Calculated properties

| compound | symmetry | system | theory | remark | result |
|---|---|---|---|---|---|
| Ti2GaC | R3m, No. 160 | - | r2SCAN meta-GGA | - | volume 14 Å³/atom |
| Hf3Nb5Ru4 | I4/mmm, No. 139 | +1% uniaxial strain along [001] | v2-sregTM | - | theoretical band gap 0.0 eV |
| HfTi3Si2C6 | P3m1, No. 156 | - | DFT (PBEsol) | - | elastic constant C44 -2.02 GPa |
| Hf2TiSiO8 | I-4m2, No. 119 | - | HSE06 hybrid DFT | - | theoretical band gap 5.5 eV |
| ZrWMo2 | Fm-3m, No. 225 | - | r2SCAN meta-GGA | - | density of states within about 0.2 eV of the Fermi level 0.760 states/eV per atom; mean Fermi velocity 6.379 10⁵ m/s; Drude plasma energy (mean over directions) 7.741 eV; resistivity times mean free path, ρλ (mean over directions) 6.572 10⁻¹⁶ Ω m² |
| CdSnO3 | P2_1/m, No. 11 | -2.25% uniaxial strain along [010] | r2SCAN+D3(BJ) | without LO-TO splitting | highest zone-center phonon 693 cm-1 |
| Cu3VS3Se | R3m, No. 160 | +0.75% uniaxial strain along [11-20] | PET-OMat-S (machine-learned potential) | - | volume 20 Å³/atom |
| MgTaIr2 | P4/mmm, No. 123 | - | DFT (PBEsol) | - | density of states within about 0.2 eV of the Fermi level 0.562 states/eV per atom; mean Fermi velocity 5.852 10⁵ m/s; shear modulus (Hill average) 88.31 GPa; Young's modulus (Hill average) 227.1 GPa; elastic constant C11 299.8 GPa; elastic constant C12 122.4 GPa |
| BaBi2O4 | Cmcm, No. 63 | - | MACE-MPA-0 (machine-learned potential) | - | volume 18 Å³/atom |
| In3B4P4As3 | R3m, No. 160 | - | r2SCAN meta-GGA | - | volume 18 Å³/atom |
| CsNaCdO2 | C2/m, No. 12 | - | WC | - | theoretical band gap 1.3 eV |
| BSi2P | I-42d, No. 122 | at 4 GPa | HSE06 hybrid DFT | - | change in volume -2.900 % |
| CdAu2GeS2Se2 | C2, No. 5 | - | DFT (PBEsol) | doubtful | mean electronic relative permittivity 8.118; long-wavelength refractive index (mean over directions) 2.849 |
| Nb2Mo4RhPt | Pmmm, No. 47 | - | PET-OMat-S (machine-learned potential) | - | bulk modulus 229 GPa |
| MgPd5As | P4/mmm, No. 123 | - | SCAN | doubtful: it includes the strain energy of another functional's geometry | formation energy -0.6 eV/atom |
| MnGa4 | Pnnm | - | DFT (PBEsol) | not the ground state | volume 17 Å³/atom |